crystal, space group, case, theory, remark, result
Ba3N4O9Si6, P3, -, "Meep, on r2SCAN with the gap of HSE06", -, efficiency of a flat lens's zone at 365 nm 35.1 %
VB2O4, C2/c, -, r2SCAN+U, without scattering by spins, lattice thermal conductivity along a at 300 K by the Boltzmann equation in r2SCAN+U 37.55 W/(m K); lattice thermal conductivity along b at 300 K by the Boltzmann equation in r2SCAN+U 39.77 W/(m K); lattice thermal conductivity along c at 300 K by the Boltzmann equation in r2SCAN+U 51.01 W/(m K); lattice thermal conductivity in its best direction at 300 K by the Boltzmann equation in r2SCAN+U 51.10 W/(m K); mean lattice thermal conductivity with one isotope of each element at 300 K by the Boltzmann equation in r2SCAN+U 42.46 W/(m K)
CoMnO12V4, C2, -, derived from displacements and Berry phases for the dielectric response (r2SCAN+U), -, lowest polar vibration 83 cm⁻¹
Ag2HgS2Se2Sn, C2, -, r2SCAN+rVV10, -, shear modulus 12 GPa; Young's modulus 33 GPa
BiLi3O4, Pmn2_1, -, r2SCAN, -, volume 11.8 Å³/atom
delafossite CuGaO2, R-3m, -, r2SCAN+rVV10, -, magnetic moment 0.00 μB/atom
calcite-type indium(III) borate, R-3c, -, strained cells' stresses (r2SCAN), -, "longitudinal modulus, as AMSET was given it 278 GPa"
lithium orthomolybdate, R-3, -, harmonic phonons in HSE06 (as a correction to r2SCAN's), -, root-mean-square displacement of O along one axis at 298 K by HSE06 0.119 Å; mean frequency of O's phonons by HSE06 448 cm⁻¹
Sc3MoO6, R-3, -, r2SCAN+U, -, volume 12.1 Å³/atom
RbV3O8, P21/m, -, r2SCAN, -, calculated band gap 2.31 eV
C2NbTa2, C2/c, -, r2SCAN, -, bulk modulus 255 GPa
zinc-blende indium monoantimonide, F-43m, temperature: 300, r2SCAN, -, share of the heat-carrying phonons' scattering that is by four-phonon collisions at 300 K by the Boltzmann equation in r2SCAN 20.4 %; free path beyond which half of the heat is carried at 300 K by the Boltzmann equation in r2SCAN 324.0 nm; rise in the lattice thermal conductivity in r2SCAN at 300 K with one isotope of each element 0.65 %
BaGeO6Te, P312, -, HSE06, -, magnetic moment 0.00 μB/atom
Al3Ru2, I4/mmm, "gap: HSE06, wavelength: 193, period: 100, width: 30, height: 150", "Meep, on r2SCAN", -, wire-grid extinction ratio at 193 nm 28.9 dB; wire-grid transmittance at 193 nm 28 %
potassium ammonozincate, P-1, -, r2SCAN+rVV10, -, bulk modulus 20 GPa
Sr2CaSn5, Cmcm, -, linear response in r2SCAN, -, electron-phonon coupling λ in r2SCAN 0.48